Simulation summary

DD-RSH-CAM gives Ga on Ta's site in Ta3N5 (space group Cmcm) (on the 8f site with 6 N neighbours at a mean 2.09 Å) a zero-phonon energy for electron capture at a centre of charge +2 of 1.23 eV, a lattice reorganization energy λ (e⁻ capture, initial q = +2) of 0.80 eV, an average phonon energy for electron capture in charge state +2 of 102 meV and a classical barrier for nonradiative electron capture in the +2 charge state of 0.06 eV.

r2SCAN+rVV10 predicts that an unsupported (001) nanosheet comprising 6 cationic layers of orthorhombic Pca21-Hf₀.₅Zr₀.₅O₂ (polar axis c, Hf and Zr in alternate planes, 1×2 cell, with 2 × (OH⁻ added on the positive face and H⁺ added on the negative face), doped with 2 Y for Hf and 1 O vacancy per 53 Å² cell, dopants in the outermost cation layer at the polarization's negative face) (remark: not checked against measurements) has an E_sol vs. Y₂O₃ (bixbyite, consumed) and HfO₂ (monoclinic, released) of -0.396 eV per Y.

ωB97M-V/SMD//B3LYP-D4 with no outer waters gives the aqueous [Fe(NH₂OH)(OH)(H₂O)₄]⁺ ion (octahedral, quintet, ligand bound by 1 amine N, protonated at O on N; ligand, in any protonation state: hydroxylamine) an ε_HOMO of -8.370 eV, a lowest unoccupied molecular orbital (LUMO) energy (state may be diffuse) of 0.483 eV, a gas-to-solution transfer energy (continuum solvent model) of -353.7 kJ/mol and a μ (center-of-mass origin) of 9.49 D.

r2SCAN+rVV10 on r2SCAN geometries gives an extra Mo atom in amorphous SiBCN with 8% H (charge 0, mean over cells) (remark: not checked against measurements; the glass is a bond-switching model; the guest binds to a flaw of the glass in some cells; a lower path may be missing; an electronic state is unsure) a migration barrier over 10 Å from the lowest-energy site of 4.77 eV.

DFT (r2SCAN) predicts that Mg-substituted polar orthorhombic ZrO₂ with Mg on 3.12% of cation sites and 1.56% of the O sites vacant to compensate it (epitaxial constraint: polar phase (111), biaxial strain +2%, orientation of lowest energy for this phase, 1 SQS, Zr₃₁MgO₆₃) (remark: not checked against measurements) has a shortest axis of the pseudocubic unit cell of 5.113 Å, an intermediate-length cell edge in the pseudocubic setting of 5.134 Å and a maximum pseudocubic lattice parameter of 5.331 Å.

r2SCAN molecular dynamics gives a knocked-on carbon atom in carbon (space group Fd-3m) (PKA coordinated by 4 C, 184-atom supercell, 0 K, recoil direction [-1 -0.52 -0.09], 43° from the direction to a bonded neighbor, impact parameter 0.8 Å with the C atom 2.4 Å ahead, single trajectory, PKA energy 39.1 eV) an instantaneous KE of the primary recoil (t = 271.33 fs) of 0.17 eV.

r2SCAN on r2SCAN+rVV10 geometries gives a surface O atom (bonded to Al, and to Ta of the adsorbate; 0.4 Å above the adsorbate-free surface's top heavy atom) beside the adsorbed product of the step O-H* + Ta(NMe2)5 → O-Ta(NMe2)4* + HNMe2 on hydroxylated α-Al2O3(0001), with 15.3 bridging OH per nm² (coverage 0.73 per nm²) (remark: the product may have lower forms) a net Bader charge of the oxygen atom in the ground state of -1.32 e and a Q_Bader of O (final state, incl. core-hole charge) of -0.80 e.

r2SCAN+rVV10 gives a carbon-on-antimony substitution (CSb) in antimonselite (antimony selenide) (4c site, 5-fold coordinated by selenium, average site–Se distance 2.84 Å) a QTAIM charge of the C atom with the defect in the +1 charge state of -0.63 e, a QTAIM charge of the C atom with the defect in the 0 charge state of -0.63 e and a QTAIM charge of the C atom with the defect in the -1 charge state of -0.67 e.

HSE06 on r2SCAN+rVV10 geometries predicts that wurtzite ZnO (stress-free, lowest unconstrained path found for polarization reversal in 48 formula units) has a calculated electronic band gap (at the transition state) of 2.59 eV.

DD-PBE0 on HSE06 geometries gives a carbon-on-nitrogen substitution paired with hydrogen at an interstitial site (C_N–Hᵢ) in aluminum nitride (charge +1, spin 1/2, about Cs symmetry, nucleus: Al with 3 N at 1.83 to 1.88 Å, 1 H at 1.97 Å and 1 C at 2.03 Å, 2.03 Å from the atom with the most spin, mean of 2 alike) an e²qQ/h of ²⁷Al of 8.19 MHz and a site spin magnetisation (Voronoi-cell integration) of 0.010 electrons.

rev-vdW-DF2 gives the band of the bend of GeH bonded to three Ge (the lower in wavenumber of 2 such; one mode per cell) at the reacting site after the step GeH3* → GeH* + H2(g) (at two bonded surface atoms (Ge-GeH3 and Ge-H)) on otherwise H-terminated Ge(110) (1.4 nm² supercell) (remark: the product may have lower forms) a harmonic frequency of 526 cm^-1.

CCSD(T)//ωB97X-D3(BJ) predicts that the gas-phase dissociative ionization e⁻ + GeHMeCl → GeHCl + CH3⁺ + 2 e⁻ (remark: not checked against measurements) has a 0 K thermochemical threshold energy of 11.56 eV.